Calculated properties

orthorhombic Rb4NaY2TaO8 (Cmce); r²SCAN+rVV10; ΔEf: -2.69 eV/atom
La2PF2 (P-3m1); r2SCAN; ΔEf: -3.13 eV/atom
monoclinic ordered MnGe0.5Si0.5 (P21); r2SCAN; ΔEf: -0.17 eV/atom
monoclinic Li5Be2Mo8Si12B2N32 (C2/m); r²SCAN+rVV10; ΔEf: -1.12 eV/atom
Ba2CaCu2Si2 (R-3m); r²SCAN+rVV10; ΔEf: -0.36 eV/atom
tetragonal PtGe3O8 (P-421m); PBEsol; ΔEf: -1.45 eV/atom
K7AsS2 (I4/mmm); HSE06+D3; ΔEf: -0.93 eV/atom
Cs2RbIn2AlSe6 (C2); r²SCAN+rVV10; ΔEf: -1.20 eV/atom
monoclinic Zr2SnO5 (zirconium tin oxide) (P21); r2SCAN; ΔEf: -3.07 eV/atom
hexagonal Ca2PtAuC8 (calcium platinum gold carbide) (P-6m2); r2SCAN; ΔEf: -0.22 eV/atom
monoclinic KV2O5 (potassium vanadium oxide) (P21/c); r2SCAN; ΔEf: -2.57 eV/atom
orthorhombic CaLu2Rh2GeSi2 (Cmc21); r2SCAN; ΔEf: -0.98 eV/atom
GeS (Pmc21); r2SCAN; ΔEf: -0.23 eV/atom [expt.: GeS (Pnma): formation enthalpy -69 kJ/mol, or -0.358 eV/atom (298 K)]
orthorhombic Mg2ZnO3 (magnesium zinc oxide) (Fddd); r²SCAN+rVV10; ΔEf: -2.55 eV/atom
rhombohedral TlCrS2 (thallium chromium sulfide) (R-3m); r²SCAN+rVV10; ΔEf: -0.84 eV/atom
trigonal Zr3CN2 (P-3m1); r2SCAN; ΔEf: -1.66 eV/atom
orthorhombic LiAlAs4 (lithium aluminum arsenide) (F222); r²SCAN+rVV10; ΔEf: -0.35 eV/atom
orthorhombic BeSiO3 (Ibam); PBE0; ΔEf: -2.89 eV/atom
Mg2CdTe3 (Cc); r²SCAN+rVV10; ΔEf: -0.86 eV/atom
cubic SrFeO3 (strontium iron oxide) (Pm-3m); HSE06; ΔEf: -2.05 eV/atom
tetragonal TcAl intermetallic (P4/mmm); r2SCAN; ΔEf: -0.29 eV/atom
rhombohedral Y7IrO12 (yttrium iridium oxide) (R-3); HSE06; ΔEf: -3.35 eV/atom
Ta4Ag3Al4C2 (Pm); r2SCAN; ΔEf: -0.37 eV/atom
trigonal Ba2Cu4AlSi (barium copper aluminum silicide) (P-3m1); r2SCAN; ΔEf: -0.26 eV/atom